DFT results

* 3C-SiC (110) in F-43m, 4.6 Å layer with hydrogen surface passivation: revPBE electron affinity (EA) 2.37 eV
* monoclinic YGa2AlN4 in Pm: PET-MAD-S 1.6+D3(BJ) (machine-learned potential) atomic volume 12.5 A^3/atom
* rhombohedral PdPtF6 (11-20) in R-3, film 13.2 angstroms in thickness: PBE work function 7.94 eV
* orthorhombic ordered Ga0.75Al0.25As in Amm2, neutral As monovacancy (next to 2 Al and 2 Ga), 32-atom supercell, elemental reference states: SevenNet-0 (machine-learned potential) formation energy E_f 3.01 eV
* t-Te, neutral O interstitial, 27-atom supercell, elemental reference states: rev-vdW-DF2 (remark: doubtful: the k-mesh, or the interpolation on it, may be too coarse) formation energy E_f -0.65 eV
* hexagonal Na3P, Te atom occupying a P lattice site, substituted fraction x = 1/6: PBEsol (remark: doubtful) ΔE_sub -0.60 eV
* rhombohedral InBNP (11-20) in R3m, film 8.5 angstroms in thickness: PBEsol electron affinity (EA) 4.55 eV
* rhombohedral SnBiSbTe4 in R3m, isolated sheet, number of layers: 2: r2SCAN+rVV10 (remark: doubtful) electron affinity (EA) 4.27 eV
* CuAl2-type CrSb2 (101), film 8.6 angstroms in thickness: LDA work function 4.58 eV
* trigonal Cs3SbAsI9 in P3m1: PBE formation energy referenced to the P-3m1 phases of Cs3Sb2I9 and Cs3As2I9 -1.244 meV atom⁻¹
* monoclinic LaYO3 (010) in C2/m, film 3.8 angstroms in thickness: HSE06@PBE calculated direct band gap 4.332 eV
* rhombohedral Li7SbO6 in R3, neutral native Li interstitial, 28-site supercell: PBEsol calculated largest spacing between adjacent energy levels near the Fermi level 2.825 eV, calculated electronic gap between occupied and empty levels 0.000 eV
* monoclinic SnPtS4 in C2/m, isolated sheet, number of layers: 2: LDA electron affinity (EA) 5.12 eV
* tetragonal KZnBi (100) in P4/nmm, film 4.7 angstroms in thickness: rSCAN E_vac − E_VBM 2.91 eV
* rhombohedral V2MnGaO6 in R3: PBEsol density of states N(E) averaged over approximately EF ± 0.4 eV 0.446 states/eV per atom, spin polarization around the Fermi energy 92.16 %, largest atomic spin magnetic moment 4.106 μ_B
* orthorhombic FeCoB2 in Amm2: PBE (remark: without LO-TO splitting) highest phonon wavenumber at q = 0 (without LO–TO splitting) 699 cm-1